First-principles data

Crystal & Space group & Method & Result \\
\hline
AlGa$_{9}$In$_{2}$ & P4/mmm & r2SCAN & imaginary dielectric function ε$_{2}$ (interband only) at 0.5 eV 259; imaginary dielectric function ε$_{2}$ (interband only) at 0.75 eV 150; imaginary dielectric function ε$_{2}$ (interband only) at 1 eV 88; imaginary dielectric function ε$_{2}$ (interband only) at 1.25 eV 62; imaginary dielectric function ε$_{2}$ (interband only) at 1.5 eV 42; imaginary dielectric function ε$_{2}$ (interband only) at 2 eV 23 \\
MnCrTa$_{2}$ & Fm$\bar{3}$m & r2SCAN & imaginary dielectric function ε$_{2}$ (interband only) at 3 eV 27; imaginary dielectric function ε$_{2}$ (interband only) at 5 eV 15 \\
PtPd$_{6}$Ba$_{2}$Ge & C2/m & r2SCAN & imaginary dielectric function ε$_{2}$ (interband only) at 3 eV 12; imaginary dielectric function ε$_{2}$ (interband only) at 5 eV 4.5 \\
Sn$_{2}$NiMgLa & P4/nmm & r2SCAN & imaginary dielectric function ε$_{2}$ (interband only) at 0.5 eV 33; imaginary dielectric function ε$_{2}$ (interband only) at 0.75 eV 25; imaginary dielectric function ε$_{2}$ (interband only) at 1 eV 21; imaginary dielectric function ε$_{2}$ (interband only) at 1.25 eV 21; imaginary dielectric function ε$_{2}$ (interband only) at 1.5 eV 21; imaginary dielectric function ε$_{2}$ (interband only) at 2 eV 20 \\
Ni$_{4}$Fe$_{5}$ & I4/mmm & r2SCAN & imaginary dielectric function ε$_{2}$ (interband only) at 3 eV 14; imaginary dielectric function ε$_{2}$ (interband only) at 5 eV 5.5 \\
In$_{2}$LaGe & P4/mmm & r2SCAN & imaginary dielectric function ε$_{2}$ (interband only) at 0.5 eV 86; imaginary dielectric function ε$_{2}$ (interband only) at 0.75 eV 66; imaginary dielectric function ε$_{2}$ (interband only) at 1 eV 36; imaginary dielectric function ε$_{2}$ (interband only) at 1.25 eV 28; imaginary dielectric function ε$_{2}$ (interband only) at 1.5 eV 27; imaginary dielectric function ε$_{2}$ (interband only) at 2 eV 20 \\
AlRu$_{2}$Ge & P4/mmm & r2SCAN & imaginary dielectric function ε$_{2}$ (interband only) at 3 eV 14; imaginary dielectric function ε$_{2}$ (interband only) at 5 eV 7.3 \\
Zn$_{3}$Ir$_{2}$Ti$_{3}$ & P$\bar{6}$2m & r2SCAN & imaginary dielectric function ε$_{2}$ (interband only) at 3 eV 16; imaginary dielectric function ε$_{2}$ (interband only) at 5 eV 13 \\